First-principles data

Q: What does MVS give for a neutral Se antisite on the S site (SeS) (site 2 of 3) in ordered TaWS1.5Se2.5 in P3m1, No. 156 (calculated in a cell of 36 atoms)?
A: The average DOS within approximately ±0.4 eV of the Fermi level is 0.317 states/eV per atom.

Q: What does HSE06+D3(BJ) give for In substituting for Hf (InHf) in ordered Hf0.5Zr0.25Ti0.25Se2 in C2/m, No. 12 (on 1 of 8 sublattice sites) (remark: doubtful: it includes the strain energy of another functional's geometry)?
A: The substitution energy E_sub is 3.89 eV.

Task: estimate the rev-vdW-DF2 result for SrGe2I6 in C2/m.
Answer: volume 39.4 Å³/atom

Task: estimate the HSE06 result for Ba2Mg4AgAuSi2 in Amm2.
Answer: calculated energy band gap 0.00 eV

Task: estimate the rVV10 result for a sheet of TiMoSeTe3 in C2/m (2 layers).
Answer: cleavage energy 0.57 J/m2

Q: What does HSE06 give for the (110) surface plane of MgFeIr2 in Fm-3m, No. 225 (8.5 Å thick film)?
A: The calculated energy band gap is 0.00 eV.

Task: estimate the MACE-MPA-0 (machine-learned potential) result for Ca2Nb2O7 in C2/m, No. 12.
Answer: bulk modulus B_0 76 GPa

Task: estimate the HSE06 result for Si substituting for In (SiIn) in Pd2ZnIn in P4/mmm, No. 123 (on 1 of 8 sublattice sites).
Answer: substitution energy E_sub 0.42 eV

Task: estimate the LDA result for MgPd2Ga in Fm-3m, No. 225.
Answer: average DOS within approximately ±0.4 eV of the Fermi level 0.400 states/eV per atom

Q: What does MS0 give for a sheet of LaTe2S in Cmcm (2 layers)?
A: The average DOS within approximately ±0.2 eV of the Fermi level is 0.161 states/eV per atom.

Task: estimate the SCAN+rVV10 result for Hg substituting for Na in NaHF2 in Pnnm (1 in 8) (remark: doubtful: it includes the strain energy of another functional's geometry).
Answer: substitution energy E_sub 5.11 eV

Task: estimate the r²SCAN result for the (100) surface of TiNi2Al5 in I4/mmm (9.8 Å film).
Answer: average DOS within approximately ±0.2 eV of the Fermi level 0.438 states/eV per atom